First-principles data

cubic Y₂O₃, Zr–F defect pair (ZrY–FO), charge -1, spin 1/2, on the Y site with 6 O at a mean 2.28 Å, about C1 symmetry, nucleus: Y with 5 O at 2.22 to 2.35 Å and 1 F at 2.31 Å, with the most spin | r2SCAN on HSE06 geometries (remark: hardly checked against measurements for such a metal; the orbital term is left out, and may be large; the isotropic part lacks core polarization) | A_iso(⁸⁹Y): -49.9 MHz | anisotropic ⁸⁹Y hyperfine parameter b (A∥ = a + 2b): -2.92 MHz
ordered Hf₀.₅Zr₀.₅O₂ in Pc, Y–La defect pair (YHf–LaZr), polar orthorhombic phase, Hf and Zr in alternate (001) planes, charge -1, spin 1/2, about C1 symmetry, nucleus: Y with 7 O at 2.19 to 2.31 Å, part of the defect, 4.5 Å from the atom with the most spin | DD-PBE0 on HSE06 geometries (remark: this charge is never the stable one; the isotropic part lacks core polarization) | A_iso(⁸⁹Y): -0.04 MHz | anisotropic ⁸⁹Y hyperfine parameter b (A∥ = a + 2b): -0.03 MHz